DFT results

- WRuB4 in P-6m2, (11-20) surface, 5.8 Å film: PBEsol specific surface energy 3.41 J/m2
- NbRuNiAl in No. 216, (110)-oriented surface, 8.6 Å thick layer: HSE06 (remark: doubtful: it includes the strain energy of another functional's geometry) specific surface energy 2.02 J/m2
- Ti2TaW2Mo4 in C2/m, (100) surface, 12.7 Å film: LDA (remark: doubtful: it includes the strain energy of another functional's geometry) specific surface energy 3.59 J/m2
- half-Heusler MnRhSb, (110)-oriented surface, 8.5 Å thick layer: r²SCAN specific surface energy 1.22 J/m2
- NiCuSb$_2$ in No. 164, (11-20)-oriented surface, 14.2 Å thick layer: LDA specific surface energy 1.05 J/m2
- TaWN$_2$ in No. 156, (11-20)-oriented surface, 7.5 Å thick layer: PBEsol (remark: doubtful: the cells may differ in a second way, such as a distortion that only some of them made, so their differences needn't come from the stated change) specific surface energy 1.55 J/m2
- ordered W$_{1.5}$Mo$_{0.5}$Cr in No. 123, (110)-oriented surface, 4.3 Å thick layer: HSE06 (remark: doubtful: it includes the strain energy of another functional's geometry) specific surface energy 3.50 J/m2
- Ti$_4$In$_2$C in No. 141, (001)-oriented surface, 12.7 Å thick layer: PET-OMat-S (machine-learned potential) specific surface energy 0.93 J/m2
- Ca$_3$Ga$_2$O$_6$ in No. 139, (101)-oriented surface, 11.1 Å thick layer: PET-OMAD-S (machine-learned potential) specific surface energy 0.77 J/m2
- SrIrCuO5 in C2/c, (010) surface, 9.4 Å film: PBEsol (remark: doubtful) specific surface energy 1.11 J/m2
- MgSc2Mn in P4/mmm, (110) surface, 6.7 Å film: PBEsol specific surface energy 1.33 J/m2
- Pt$_3$AuZn$_4$ in No. 123, (110)-oriented surface, 6.0 Å thick layer: WC (remark: doubtful: it includes the strain energy of another functional's geometry) specific surface energy 1.98 J/m2
- MgTi4InN2 in P-6m2, (11-20) surface, 4.6 Å film: r²SCAN specific surface energy 1.93 J/m2
- YSc$_4$ in No. 139, (110)-oriented surface, 4.7 Å thick layer: r2SCAN+SOC specific surface energy 1.09 J/m2
- Na$_4$SnSe$_4$ in No. 114, (001)-oriented surface, 10.9 Å thick layer: LDA specific surface energy 0.45 J/m2
- Sc$_3$SiSe$_2$ in No. 71, (010)-oriented surface, 10.8 Å thick layer: HSE06 (remark: doubtful: it includes the strain energy of another functional's geometry) specific surface energy 0.63 J/m2
- AuZn5 in P21/m, (010) surface, 16.0 Å film: PET-MAD-S 1.6 (machine-learned potential) (remark: doubtful) specific surface energy 0.92 J/m2
- NiAuSn$_4$ in No. 14, (001)-oriented surface, 13.2 Å thick layer: SevenNet-l3i5 (machine-learned potential) specific surface energy 0.22 J/m2
- TaW2MoP4 in P-6m2, (11-20) surface, 6.5 Å film: HISS (remark: doubtful: it includes the strain energy of another functional's geometry) specific surface energy 2.84 J/m2
- KAg2VO4 in I-42m, (100) surface, 8.7 Å film: PBEsol specific surface energy 0.34 J/m2
- TiBi2 in Fddd, (010) surface, 7.6 Å film: HISS (remark: doubtful: it includes the strain energy of another functional's geometry) specific surface energy 0.83 J/m2
- ZrPdAg in No. 107, (110)-oriented surface, 9.8 Å thick layer: r2SCAN+SOC specific surface energy 1.49 J/m2
- V2GaC in P63/mmc, (11-20) surface, 7.3 Å film: HSE06 (remark: doubtful: it includes the strain energy of another functional's geometry) specific surface energy 2.81 J/m2
- VPtB in No. 63, (001)-oriented surface, 5.8 Å thick layer: SevenNet-0 (machine-learned potential) specific surface energy 2.52 J/m2